Calculated properties

formula; system; theory; remark; result
cubic Laves phase Al2Lu; -; PBEsol; not checked against measurements; squared Drude plasma energy 17.4 eV²
aqueous [Cu(NO2)(H2O)3] complex; "roughly tetrahedral, singlet, ligand bound by 1 N; ligand, in any protonation state: nitrite"; B3LYP-D4/C-PCM with no outer waters; -; highest harmonic wavenumber 3830 cm-1
splitting of surface-bound Ru(CH2C(CH)CH2)(CO)3 into surface-bound Ru(CO)3 and CH2C(CH)CH2 on ruthenium(0001); -; RPBE//rev-vdW-DF2; "this method puts whole depositions too far uphill; a ligand is bound by another atom than usual"; reaction energy (each species adsorbed separately) -0.11 eV
amorphous In-Ga-Zn-O (In:Ga:Zn = 5:1:3); "Zn atom (bonded to 4 O; 3.42 Å from the defect) at an O vacancy holding one H (charge +1; as H on metal; the missing O was bonded to 2 In, 1 Ga and 1 Zn; nearest metals Ga at 2.0 Å, In at 2.3 Å, In at 2.5 Å, Zn at 2.5 Å and In at 3.4 Å)"; LAK on r2SCAN geometries; "such values missed their lab check; a learned potential made the glass"; quadrupole coupling C_Q of ⁶⁷Zn -16.7 MHz
[In(C2H3N3)(OH)(H2O)4]2+ cation in aqueous media; "octahedral, singlet, ligand bound by 1 ring N, protonated at ring N; ligand, in any protonation state: 1,2,4-triazole"; ωB97M-V/SMD//B3LYP-D4 with 12 explicit outer waters; -; total intrinsic atomic orbital charge on the outer waters 0.49 e
silicon (100) surface in the 2×1 reconstruction with one hydrogen atom at each end of every dimer; etch step (*Si)2(*SiH)SiH + NF2(g) → (*Si)2(*SiH)Si• + NHF2(g) (NF2• taking H), periodic slab with a lateral area of 1.18 nm²; transition-state theory on r2SCAN+rVV10; "this method missed its lab check on barriers; semilocal DFT tends to lower or remove radicals' barriers"; "log10 of the rate of crossing the barrier in s⁻¹ (from the gas at 1 Torr, per free site, 25 °C) -2.2; log10 of the rate of crossing the barrier in s⁻¹ (from the gas at 1 Torr, per free site, 250 °C) -0.1; log10 of the rate of crossing the barrier in s⁻¹ (from the gas at 1 Torr, per free site, 600 °C) 1.2; log10 of the rate constant of crossing the barrier in s⁻¹ (from the adsorbed state, 25 °C) 5.7"
monoclinic HfO2 of space group P21/c doped with Sc at a 6.25% cation-site fraction and F at a 3.12% anion-site fraction; cell and ions relaxed to zero stress, single Hf30Sc2O62F2 SQS cell; r2SCAN+rVV10; not checked against measurements; mean optical permittivity 4.51
amorphous Si3N4 with 4.3×10¹⁴ cm⁻² NH2 and 4.3×10¹⁴ cm⁻² NH; "reaction [C2H3O2]* + TiCl4 → Cl* + [C2H3O2]TiCl3 at a full inhibitor layer of acetic acid (bound by AcOH + NH2* → C2H3O2* + NH3; 4.3 per nm²), less one molecule per cell,, supercell area 1.16 nm², p_gas = 10 Pa"; transition-state theory on rev-vdW-DF2//r2SCAN+rVV10; "not checked against measurements; its edge-sharing tetrahedra may be unusually reactive; one patch of a glass that a learned potential made; the slab has a lower form; with estimated vibrations"; "log10 of the net rate per site in s⁻¹, ignoring competing reactions (150 °C) -11.7; log10 of the net rate per site in s⁻¹, ignoring competing reactions (250 °C) -8.8; log10 of the net rate per site in s⁻¹, ignoring competing reactions (350 °C) -7.4"